Simulation summary

## triclinic As4TeSe3Cl4 (P1)
PET-OMat-S+D3(BJ) (machine-learned potential) results
remark: doubtful: the cell and its end members may not have kept one structure
mixing energy relative to AsSeCl and AsTeCl in the C2/m structure: 4.465 meV atom⁻¹